| Crystal | System | Method | Remark | Result |
|---|---|---|---|---|
| pristine (0001) facet of β-phase Si3N4 | etch step CCl4(g) → CCl3 (near the surface, with no covalent bond to it) + Cl (on 1 Si), where the CCl3 is held as a cation (CCl4 breaking its C-Cl bond), lateral cell size: 1.50 nm² | r2SCAN+rVV10 | not checked against measurements; the surface is metastable, as it has a lower form | ΔE_ads prior to reaction (< 0 when bound) -0.92 eV; ΔE (separated reactants → product) -1.13 eV |
| the reaction hfac* + H2O* → Hhfac* + OH* on Rh(211) | Hhfac: hexafluoroacetylacetone (enol), hfac: hexafluoroacetylacetonate | rev-vdW-DF2 | not checked against measurements | ΔEr (each adsorbed species calculated separately) -0.34 eV |
| gaseous ZrCp(NH2) | name: amido(cyclopentadienyl)zirconium | ωB97M-V//ωB97X-D3(BJ) | a ground state's spin is unsure | E(anion, optimized) − E(anion, neutral geometry) -0.22 eV |
| fluorinated β-Ga2O3(010), with 11.6 F per nm² | ligand transfer F* + BCl3 → Cl* + BFCl2, which hands Cl to a top Ga atom (originally bonded to 3 F and 2 O; already with 1 Cl in place of as many F), 1.37 nm² cell | r2SCAN+rVV10 | not checked against measurements; the surface is metastable, as it has a lower form | ΔE_ads before reaction (negative if bound) -1.31 eV |
| alloy Cu0.833Zn0.167 with atoms randomly distributed on an fcc lattice | - | DFT (r2SCAN) | - | average net Bader charge of Cu -0.04 e; average net Bader charge of Zn 0.20 e |
| interstitial H in amorphous In-Ga-Zn oxide (In:Ga:Zn = 1:2:1) | 171-atom sample no. 4 | DFT (r2SCAN) | a learned potential made the glass; not checked against measurements | mean relative energy of all O-site configurations vs. the lowest-energy structure found, charge +1 1.24 eV; energy scatter (1σ) over all O sites, charge +1 0.40 eV |
| FeSi-type ruthenium monosilicide | Te replacing Si, using elemental reference phases for the atomic chemical potentials | rev-vdW-DF2 with HSE06 band edges | an unsure finite-size correction; not checked against measurements | formation energy (EF = Eg/2) 3.29 eV; lowest-formation-energy charge state at midgap 2 e |
| B at the Σ3 (111)[1-10] symmetric tilt grain boundary in fcc Cu | substituting for Cu on the boundary plane, one solute atom per 0.66 nm² | DFT (r2SCAN) | this method missed its lab check | E_seg relative to an interstitial site in bulk Cu (negative if bound) 0.11 eV |
| electron-impact ion-pair formation from gas-phase Pt(CO) giving CO⁺ + Pt⁻ | - | ωB97M-V//ωB97X-D3(BJ) | not checked against measurements; includes a large, rough spin-orbit shift | thermodynamic energy threshold E_thr at 0 K 15.00 eV |
| amorphous phase of In-Ga-Zn-O with 5:1:3 cation stoichiometry | In atom (bonded to 6 O at 2.09 to 2.37 Å), no defects, quench #4 | HSE06 on r2SCAN geometries | such values missed their lab check, which had only other elements; a learned potential made the glass | ¹¹⁵In quadrupole coupling C_Q (eQV_zz/h) 242 MHz |
| Si(110) with a monolayer of H (one on each outermost Si atom) | etch step (*Si)(*SiH)2SiH + HF(g) + HF(g) → (*Si)(*SiH)2SiF + HF(g) + H2(g) (HF replacing H, with a second HF as the proton's relay), lateral cell size: 1.25 nm² | r2SCAN+rVV10 | its k-points omit Γ, so the gap may be too wide | E_HOMO − E_vac of the slab before reaction -5.31 eV; slab LUMO energy vs. vacuum before the reaction step -3.23 eV; vacuum-aligned highest occupied level of the product slab, free of gaseous products -5.45 eV |
| 0.25 ML O(fcc)/Ir(111)-(2×2) | C atom (bonded to 3 H and O) of intact adsorbed MeOH, areal coverage of 0.98 per square nanometer | RPBE ΔSCF on r2SCAN+rVV10 geometries | - | binding energy of the C 1s photoemission line (zero at the Fermi level, calibrated using one measured line) 286.05 eV |